First-principles data

## diffusion of the interstitial Cu along the Σ11 (113)[1-10] symmetric tilt grain boundary in rock-salt TiN
RPBE results
remark: not checked against measurements
defect formation energy at the boundary minus that of the same defect in bulk TiN: -6.89 eV